HfZr<sub>3</sub>O<sub>8</sub> (space group P-4m2, tetragonal), uniaxially strained by +1.6% along [110]; DFT (PBEsol); effective mass of electrons 0.80 m_e
GeSi<sub>13</sub> (space group R3, rhombohedral); DFT (PBEsol); effective mass of electrons 0.26 m_e
B<sub>6</sub>N<sub>5</sub>P (space group R3, rhombohedral), -1.2% (0001) biaxial strain; revPBE; effective mass of electrons 0.41 m_e
niobium pentoxide (Nb<sub>2</sub>O<sub>5</sub>) (space group Pmmn, orthorhombic), +2.25% (010) biaxial strain; DFT-LDA; effective mass of electrons 0.66 m_e; vs experimental value: Nb2O5 (α): electron mass = 4 m_e (oxygen-deficient, n-type, Seebeck effect)
KNiPS<sub>4</sub> (space group P4<sub>2</sub>/mnm, tetragonal), +1% (001) biaxial strain; DFT (PBE); effective mass of electrons 1.17 m_e
HfZrSnS<sub>6</sub> (space group P3m1, trigonal); PBE+D3(BJ); effective mass of electrons 0.55 m_e
GeSb<sub>2</sub>O<sub>6</sub> (space group R3, rhombohedral); DFT (PBEsol); effective mass of electrons 1.22 m_e
scandium aluminate (ScAlO<sub>3</sub>) (space group R3c, rhombohedral); DFT (PBE) (remark: doubtful); effective mass of electrons 2.79 m_e
Ge<sub>3</sub>Sn<sub>3</sub>N<sub>8</sub> (space group R3, rhombohedral); vdW-DF2; effective mass of electrons 0.16 m_e
CdHgBr4 (space group C2/m); RPBE; effective mass of electrons 0.32 m_e
orthorhombic gadolinium scandate; DFT (PBEsol); effective mass of electrons 3.46 m_e
Cs<sub>2</sub>PbSnBr<sub>6</sub> (space group Fm-3m, cubic), uniaxially strained by +1.6% along [001]; DFT-LDA; effective mass of electrons 0.12 m_e
magnesium titanate (MgTiO<sub>3</sub>) (space group P4mm, tetragonal); LDA+U; effective mass of electrons 0.54 m_e
MgZnSe<sub>2</sub> (space group Cm, monoclinic), -1.6% (100) biaxial strain; r2SCAN meta-GGA; effective mass of electrons 0.18 m_e
Hf2SnO6 (space group P-3m1); r2SCAN meta-GGA; effective mass of electrons 0.63 m_e
YScN2 (space group P4/mmm); rSCAN (remark: doubtful); effective mass of electrons 0.23 m_e